Computed values

compound, symmetry, system, measured, method, remark, result
MoGeO4, I41md, "(110) surface, 4.5 Å film", -, LDA, doubtful: it includes the strain energy of another functional's geometry, surface energy γ 0.95 J/m2
CsMnCl3, R3m, "substitutional Cu impurity at the Mn site (Cu_{Mn}) (site 2 of 3), 1 in 6", -, HSE06, -, theoretical widest DOS gap near the Fermi level E_F 3.829 eV; theoretical energy separation between the highest filled and lowest empty states 0.000 eV; total spin magnetic moment of the cell 5.999 Bohr magnetons; maximum site-projected spin moment 4.533 Bohr magnetons
MnCo4Pd, P2/m, "(110) surface, 4.4 Å film", -, LDA+SOC, -, density of states within about 0.2 eV of the Fermi energy 1.350 states/eV per atom; maximum site-projected spin moment 3.676 Bohr magnetons; maximum magnitude of the site-projected orbital moment 0.145 Bohr magnetons
Mg6In8Ga, R-3, "neutral native In interstitial (In_{i}), 30-atom cell", -, PBEsol, -, maximum host-atom displacement 0.448 Å
RbGaSbH, P3m1, "(11-20) surface, 8.7 Å film", -, N12, -, electron affinity χ 2.24 eV
BaSrLa2V2O8, Amm2, -, -, WC, -, magnetic moment per atom 0.28 μB/atom
2H-MoSe2, -, "substitutional vanadium impurity at the Mo site, 12.5% V", -, rVV10, "doubtful: the moment doesn't fit the electron count, so bands are partly filled on this k-mesh", total spin magnetic moment of the cell 0.659 Bohr magnetons; maximum site-projected spin moment 0.282 Bohr magnetons
AgCu8Sn3, C2, "neutral Ag on the Sn site (Ag_{Sn}) (next to 12 Cu), 48-atom cell, from the pure elements", -, r2SCAN, doubtful, formation energy 0.12 eV
TaW2Mo4, I4mm, "(110) surface plane, 11.1 Å film", -, r2SCAN, -, mean nearest-neighbour (NN) spacing 2.665 Å; geometric slab thickness excluding atomic radii 8.998 Å; shortest interatomic contact 2.606 Å
sphalerite ZnSe, -, -, band gap 2.8 eV (cubic), N12-SX, -, theoretical widest DOS gap near the Fermi level E_F 2.492 eV; theoretical energy separation between the highest filled and lowest empty states 2.492 eV
AgCu4, C2/m, "(001) surface plane, 12.4 Å film", -, HSE06, doubtful: it includes the strain energy of another functional's geometry, surface energy γ 1.47 J/m2
La4Y4Sc, I4/mmm, "(001) surface, 5.1 Å film", -, r²SCAN+SOC, doubtful, density of states within about 0.2 eV of the Fermi energy 1.952 states/eV per atom